Calculations on YInSe3 (yttrium indium selenide) (space group R3m, no. 160) with MACE-MPA-0+D3(BJ) (machine-learned potential) yield an E_form of -1.21 eV per atom.
With HSE06, we obtain for SrInN (space group P4/nmm) a N(E) within ~0.4 eV of EF of 0.118 states/eV per atom.
With LDA, we obtain for SnGe (tin germanide) (space group I212121, no. 24) a N(E) within ~0.2 eV of EF of 0.046 states/eV per atom.
With PET-OMat-S (machine-learned potential), we obtain for As1 In4 P1 Sb2 (space group P3m1, no. 156) a lowest q = 0 optical phonon frequency ν_opt (minus sign if imaginary) of 23.92 cm⁻¹, a lattice thermal conductivity (κxx + κyy + κzz)/3 at 300 K of 6.657 W/mK, a lattice thermal conductivity κ⊥ (normal to c) at 300 K of 7.073 W/mK, a lattice thermal conductivity κL along c at 300 K of 5.823 W/mK and a direction-averaged lattice contribution to the thermal conductivity at 300 K with every element isotopically pure of 6.676 W/mK.